compound	symmetry	system	method	remark	surface energy per unit area [J/m2]
(010)-oriented Hf2 N1 Zr1 surface	Cmmm	-	r2SCAN meta-GGA	-	2.6
(01-12)-oriented Re5 W1 Zr3 surface	R-3m	-	r2SCAN meta-GGA	-	3.0
(10-14)-oriented Cu2 Zn15 Zr2 surface	R-3m	-	r2SCAN meta-GGA	-	1.4
(100)-oriented Ac1 Al1 N2 surface	P21/c	-	r2SCAN meta-GGA	-	0.7
(001)-oriented Al1 F8 Li1 Mg2 surface	P-421m	-	r2SCAN meta-GGA	-	0.7
(100)-oriented B1 LaSb surface	-	-	r2SCAN+rVV10	-	0.7
(100)-oriented Cd1 Ni4 Zr1 surface	F-43m	no spin	r2SCAN meta-GGA	-	2.1
(0001)-oriented S2 W1 surface	P63/mmc	-	r2SCAN+rVV10	-	0.2
(103)-oriented ThCr2Si2-type SrCo2Si2 surface	-	no spin	r2SCAN meta-GGA	-	1.4
(001)-oriented Al1 Cu3 Si2 Tb3 surface	Cmc21	-	r2SCAN meta-GGA	-	1.6
(111)-oriented epsilon-Ti2N surface	P42/mnm	-	r2SCAN meta-GGA	-	2.5
Y8AlSi2O16(AsO4)	P1	(11-2) surface	r2SCAN meta-GGA	-	1.1
(010)-oriented Ba1 Hg1 Te2 surface	Pca21	-	r2SCAN+rVV10	-	0.4
Y5Zr2N6F2	R-3m	(0001) surface	r2SCAN+rVV10	-	0.3
MgBeF4	Cmcm	(010) surface	r2SCAN+rVV10	-	0.7
(100)-oriented Al6 F1 H1 Na8 O26 Si6 surface	P1	-	r2SCAN meta-GGA	may be polar	1.2
(021)-oriented As1 C1 Zr4 surface	Cmc21	-	r2SCAN meta-GGA	-	1.6
(10-11)-oriented P2 Sr1 Zn2 surface	P-3m1	-	r2SCAN meta-GGA	-	0.5
YAlS3	Pnma	(101) surface	r2SCAN meta-GGA	-	0.7
(0001)-oriented Ca1 Li2 Mg2 N2 O1 surface	R-3m	-	r2SCAN+rVV10	-	0.9
(11-20)-oriented Ca1 F2 N1 Na1 Sr1 surface	P3m1	-	r2SCAN meta-GGA	-	0.9
(10-1)-oriented Au1 Cl4 Rb1 surface	C2/c	-	r2SCAN+rVV10	-	0.2
(0001)-oriented Au2 B1 N2 Pt1 Ti3 surface	P-3m1	-	r2SCAN meta-GGA	-	0.9
BaSr2Al2N4	Pnna	(101) surface	r2SCAN meta-GGA	-	1.1
(121)-oriented Al1 Be1 Co1 O4 surface	Pnma	no spin	r2SCAN meta-GGA	-	2.2
Al5Si18C20PN4	Pm	(001) surface	r2SCAN meta-GGA	may be polar	3.4
(310)-oriented Cl5 In1 Zn2 surface	Fd-3m	-	r2SCAN+rVV10	-	0.2
(100)-oriented Gd1 Ni1 O3 surface	Pnma	-	r2SCAN meta-GGA	-	1.5
(130)-oriented Cu2 N1 S4 surface	Pca21	-	r2SCAN+rVV10	perhaps lowered by a distortion	0.6
(001)-oriented Au2 B4 Hf2 Ti1 surface	Immm	-	r2SCAN meta-GGA	-	1.7
Zr2Ti3N6	Cmmm	(100) surface	r2SCAN meta-GGA	-	1.0
(111)-oriented Al2 Nb1 Ti1 surface	Amm2	-	r2SCAN meta-GGA	-	1.9